AlScYZn [F-43m, cubic]
functional: HISS
elastic constant C44: 82.08 GPa
Poisson's ratio (Hill average): 0.217
longitudinal speed of sound in a polycrystal: 5.644 km/s
transverse speed of sound in a polycrystal: 3.393 km/s
elastic Debye temperature: 404.5 K

CLu4S3 [I4/mmm, tetragonal]
functional: PET-OMAD-S (machine-learned potential)
elastic constant C44: 38.02 GPa
Poisson's ratio (Hill average): 0.276
longitudinal speed of sound in a polycrystal: 4.284 km/s
transverse speed of sound in a polycrystal: 2.383 km/s
elastic Debye temperature: 301.2 K

As2Be2LiNa [P-3m1, trigonal]
functional: PET-OMat-S (machine-learned potential)
elastic constant C44: 17.76 GPa
Poisson's ratio (Hill average): 0.200
longitudinal speed of sound in a polycrystal: 5.347 km/s
transverse speed of sound in a polycrystal: 3.275 km/s
elastic Debye temperature: 416.4 K

AlB3N3Sb [R3m, rhombohedral]
functional: MACE-MPA-0 (machine-learned potential)
elastic constant C44: 18.31 GPa
Poisson's ratio (Hill average): 0.379

Al2NiRu [Fm-3m, cubic]
functional: DFT (r2SCAN)
elastic constant C44: 128.6 GPa
Poisson's ratio (Hill average): 0.286
longitudinal speed of sound in a polycrystal: 6.856 km/s
transverse speed of sound in a polycrystal: 3.755 km/s
elastic Debye temperature: 536.9 K

Ti3RePd2 [P4/mmm]
functional: PET-OMat-S (machine-learned potential)
elastic constant C44: 59.03 GPa
Poisson's ratio (Hill average): 0.371
longitudinal speed of sound in a polycrystal: 4.859 km/s
transverse speed of sound in a polycrystal: 2.197 km/s
elastic Debye temperature: 294.2 K

AsBaO6Sb [P312, trigonal]
functional: SevenNet-l3i5+D3(BJ) (machine-learned potential)
elastic constant C44: 39.38 GPa
Poisson's ratio (Hill average): 0.294
longitudinal speed of sound in a polycrystal: 5.476 km/s
transverse speed of sound in a polycrystal: 2.957 km/s
elastic Debye temperature: 399.1 K

CdSe3Te2Zn4 [R3m, rhombohedral]
functional: Stillinger-Weber (force field)
elastic constant C44: 22.07 GPa
Poisson's ratio (Hill average): 0.319
longitudinal speed of sound in a polycrystal: 4.313 km/s
transverse speed of sound in a polycrystal: 2.224 km/s
elastic Debye temperature: 250.8 K

CaIn3Sc2 [P4/mmm, tetragonal]
functional: PET-MAD-S 1.6 (machine-learned potential)
elastic constant C44: 43.40 GPa
Poisson's ratio (Hill average): 0.318

Ca2CuN2 [I4/mmm, tetragonal]
functional: PET-MAD-S 1.6 (machine-learned potential)
elastic constant C44: 33.06 GPa
Poisson's ratio (Hill average): 0.295
longitudinal speed of sound in a polycrystal: 6.307 km/s
transverse speed of sound in a polycrystal: 3.400 km/s
elastic Debye temperature: 454.0 K

Al3AsInSb3 [R3m, rhombohedral]
functional: PET-OMat-S (machine-learned potential)
elastic constant C44: 23.13 GPa
Poisson's ratio (Hill average): 0.273
Vickers hardness (empirical estimate): 3.846 GPa
longitudinal speed of sound in a polycrystal: 4.304 km/s
transverse speed of sound in a polycrystal: 2.404 km/s
elastic Debye temperature: 256.6 K

AlGa2LaO6 [R-3, rhombohedral]
functional: SevenNet-0 (machine-learned potential)
elastic constant C44: 38.08 GPa
Poisson's ratio (Hill average): 0.317
longitudinal speed of sound in a polycrystal: 6.457 km/s
transverse speed of sound in a polycrystal: 3.342 km/s
elastic Debye temperature: 476.8 K

Ca6Cd3In2Mg [I4mm, tetragonal]
functional: SevenNet-0 (machine-learned potential)
elastic constant C44: 14.33 GPa
Poisson's ratio (Hill average): 0.334
longitudinal speed of sound in a polycrystal: 3.382 km/s
transverse speed of sound in a polycrystal: 1.687 km/s
elastic Debye temperature: 183.3 K

HgSTe4Zn4 [I-4, tetragonal]
functional: MACE-MPA-0 (machine-learned potential)
elastic constant C44: 27.62 GPa
Poisson's ratio (Hill average): 0.306
longitudinal speed of sound in a polycrystal: 3.481 km/s
transverse speed of sound in a polycrystal: 1.841 km/s
elastic Debye temperature: 199.8 K

HgNaO4Sb [I-4, tetragonal]
functional: HSE12s
remark: doubtful: it relaxed to a cell whose proportions differ from the given one's by over 8%
elastic constant C44: 11.71 GPa

Nb2WAl3 [R-3m]
functional: SevenNet-l3i5 (machine-learned potential)
elastic constant C44: 74.98 GPa
Poisson's ratio (Hill average): 0.311
longitudinal speed of sound in a polycrystal: 5.952 km/s
transverse speed of sound in a polycrystal: 3.117 km/s
elastic Debye temperature: 408.6 K

Ta5V [P-3m1, trigonal]
functional: DFT-PBEsol
elastic constant C44: 63.97 GPa
Poisson's ratio (Hill average): 0.356
longitudinal speed of sound in a polycrystal: 4.321 km/s
transverse speed of sound in a polycrystal: 2.045 km/s
elastic Debye temperature: 266.6 K

HfAgZn2 [Fm-3m]
functional: DFT (LDA)
elastic constant C44: 77.57 GPa
Poisson's ratio (Hill average): 0.357
longitudinal speed of sound in a polycrystal: 4.110 km/s
transverse speed of sound in a polycrystal: 1.940 km/s
elastic Debye temperature: 262.4 K

LaMn2AlGaC [P4mm]
functional: DFT (r2SCAN)
remark: doubtful
elastic constant C44: 87.27 GPa
Poisson's ratio (Hill average): 0.218
longitudinal speed of sound in a polycrystal: 5.841 km/s
transverse speed of sound in a polycrystal: 3.508 km/s
elastic Debye temperature: 456.2 K

Rh2Cu3 [R-3m]
functional: MACE-MPA-0 (machine-learned potential)
elastic constant C44: 54.62 GPa
Poisson's ratio (Hill average): 0.297
longitudinal speed of sound in a polycrystal: 4.758 km/s
transverse speed of sound in a polycrystal: 2.556 km/s
elastic Debye temperature: 353.4 K

As3Ga4In3P4 [R3m, rhombohedral]
functional: GFN1-xTB (tight binding)
elastic constant C44: 4.78 GPa
Poisson's ratio (Hill average): 0.391
Vickers hardness (empirical estimate): 2.254 GPa

CoP2RhY [I-4m2, tetragonal]
functional: SevenNet-0 (machine-learned potential)
remark: not the ground state
elastic constant C44: 42.37 GPa
Poisson's ratio (Hill average): 0.362
longitudinal speed of sound in a polycrystal: 5.576 km/s
transverse speed of sound in a polycrystal: 2.593 km/s
elastic Debye temperature: 353.8 K

CaN2Si [I-42d, tetragonal]
functional: PET-MAD-S 1.6 (machine-learned potential)
elastic constant C44: 110.9 GPa
Poisson's ratio (Hill average): 0.281
longitudinal speed of sound in a polycrystal: 8.502 km/s
transverse speed of sound in a polycrystal: 4.692 km/s
elastic Debye temperature: 679.5 K

Ag4BaMg2 [I4/mmm, tetragonal]
functional: PET-OMAD-S (machine-learned potential)
elastic constant C44: 17.97 GPa
Poisson's ratio (Hill average): 0.314
longitudinal speed of sound in a polycrystal: 3.454 km/s
transverse speed of sound in a polycrystal: 1.799 km/s
elastic Debye temperature: 215.2 K

NNbTa [P4/nmm, tetragonal]
functional: MACE-MPA-0 (machine-learned potential)
elastic constant C44: 49.10 GPa
Poisson's ratio (Hill average): 0.388
longitudinal speed of sound in a polycrystal: 5.772 km/s
transverse speed of sound in a polycrystal: 2.472 km/s
elastic Debye temperature: 352.3 K

Ba3Ga2O9W [P-3m1, trigonal]
functional: PET-OMat-S+D3(BJ) (machine-learned potential)
elastic constant C44: 50.42 GPa
Poisson's ratio (Hill average): 0.313
longitudinal speed of sound in a polycrystal: 5.352 km/s
transverse speed of sound in a polycrystal: 2.793 km/s
elastic Debye temperature: 393.0 K

AsGa4P2Sb [P-42m, tetragonal]
functional: PET-OMAD-S (machine-learned potential)
elastic constant C44: 49.66 GPa
Poisson's ratio (Hill average): 0.255
Vickers hardness (empirical estimate): 5.841 GPa
longitudinal speed of sound in a polycrystal: 4.889 km/s
transverse speed of sound in a polycrystal: 2.804 km/s
elastic Debye temperature: 327.6 K

AgGaIrRh [F-43m, cubic]
functional: DFT-PBEsol
elastic constant C44: 84.99 GPa
Poisson's ratio (Hill average): 0.390
longitudinal speed of sound in a polycrystal: 4.590 km/s
transverse speed of sound in a polycrystal: 1.950 km/s
elastic Debye temperature: 269.7 K

GdGe2InPt [I-4m2, tetragonal]
functional: SevenNet-l3i5 (machine-learned potential)
elastic constant C44: 4.83 GPa
Poisson's ratio (Hill average): 0.463
longitudinal speed of sound in a polycrystal: 3.142 km/s
transverse speed of sound in a polycrystal: 0.825 km/s
elastic Debye temperature: 102.3 K

CaN2SrZn [I4mm, tetragonal]
functional: PET-OMat-S (machine-learned potential)
elastic constant C44: 28.15 GPa
Poisson's ratio (Hill average): 0.264
longitudinal speed of sound in a polycrystal: 5.522 km/s
transverse speed of sound in a polycrystal: 3.125 km/s
elastic Debye temperature: 394.6 K

B2In2NSb3 [P3m1, trigonal]
functional: PET-OMAD-S (machine-learned potential)
elastic constant C44: 4.75 GPa
Poisson's ratio (Hill average): 0.369

S4SeSn5 [I4/mmm, tetragonal]
functional: PET-OMAD-S (machine-learned potential)
elastic constant C44: 8.58 GPa
Poisson's ratio (Hill average): 0.323
longitudinal speed of sound in a polycrystal: 3.974 km/s
transverse speed of sound in a polycrystal: 2.033 km/s
elastic Debye temperature: 234.6 K